When the HfTeH₂(11-20) surface (R3m, No. 160) (8.9 Å thick film) is calculated with MS0, the electron affinity is 3.83 eV. When the (11-20) surface of Sr2AsI (R-3m) (9.1 Å film) is calculated with PBEsol+D3, the electron affinity is 1.87 eV. When the Ti₃Pt₂NiGe₃(11-20) surface (P3m1, No. 156) (4.1 Å thick film) is calculated with HSE, the electron affinity is 3.75 eV. When the yttrium sesquitelluride(010) surface (Fddd, No. 70) (12.1 Å thick film) is calculated with GGA-PBEsol, the electron affinity is 4.38 eV. We ran GGA-PBEsol on the (010) surface of Cd2SeTe (Cm) (8.9 Å film) and found that its electron affinity is 4.05 eV. We ran HISS+SOC on a neutral vacancy on the tin sublattice in a sheet of SnPtS₂Se₂ (supercell of 36 atoms) (remark: doubtful) and found that its electron affinity is 4.87 eV. When the InAl₄N₅(100) surface (I-4, No. 82) (10.6 Å thick film) is calculated with r²SCAN, the electron affinity is 4.87 eV. When an isolated sheet of Bi₂Sb₄S₄Te₅ (Cm, No. 8) (1-layer) is calculated with optPBE-vdW, the electron affinity is 4.78 eV. We ran N12 on an isolated sheet of AlB₂N₃ (P6₃/mcm, No. 193) (5 ML) and found that its electron affinity is 1.71 eV. We ran GGA-PBEsol on the ThTlTe₂Br(110) surface (P2₁/m, No. 11) (8.0 Å thick film) and found that its electron affinity is 4.17 eV. When the (11-20) surface of ScInSe2 (R3m) (3.8 Å film) is calculated with HSE, the electron affinity is 3.24 eV. We ran r²SCAN+D4+SOC on the Na₂ThP₂(10-11) surface (P-3m1, No. 164) (10.1 Å thick film) and found that its electron affinity is 2.01 eV. When an isolated sheet of CdAt₂ (R-3m, No. 166) (4 ML) is calculated with HSE06+D3, the electron affinity is 3.99 eV. When the LaBiO₄(001) surface (C2/c, No. 15) (10.3 Å thick film) is calculated with GGA-PBEsol, the electron affinity is 5.17 eV. We ran HSE on a (100)-oriented slab of KGeF₃ (≈14-Å-thick layer with the outermost K substituted by Cs, indices in the ordered crystal's lattice basis) and found that its electron affinity is 0.65 eV. When the beta-sodium azide(10-10) surface (6.3 Å thick film) is calculated with HSE, the electron affinity is 2.29 eV. When a sheet of H4NI (P4/nmm) (2 layers) is calculated with LDA, the electron affinity is 2.81 eV. We ran r²SCAN on the Ca₂Hf₃O₈(110) surface (C2/m, No. 12) (5.5 Å thick film) and found that its electron affinity is 2.13 eV. We ran r²SCAN on the In₃PSb₂(010) surface (Cm, No. 8) (6.7 Å thick film) and found that its electron affinity is 4.35 eV. When the BaCaC₂O₆(010) surface (P2₁/m, No. 11) (7.8 Å thick film) is calculated with BEEF-vdW, the electron affinity is 2.30 eV. We ran LDA on a sheet of BiSb3SeTe5 (remark: doubtful) and found that its electron affinity is 4.55 eV. When the CsPb₂Cl₅(100) surface (Immm, No. 71) (8.7 Å thick film) is calculated with HSEsol, the electron affinity is 2.79 eV. When a (100)-oriented slab of K₂CdGeSe₄ (≈8-Å-thick layer with the outermost Se substituted by S, indices in the ordered crystal's lattice basis) is calculated with PBEsol+D3(BJ), the electron affinity is 3.68 eV. We ran HSE on the (001) surface of SrPb2F6 (Immm) (18.6 Å film) and found that its electron affinity is 1.59 eV.